1. RuMg2H6 (Fm-3m, No. 225), at p = 12 GPa: DD-RSH-CAM (remark: doubtful: the k-points may have missed a band edge, or a crossing of bands) calculated band gap 5.20 eV
2. Ge2Si2C (Imm2, No. 44), (100) biaxial strain, ε = -3.6%: HSE calculated band gap 0.00 eV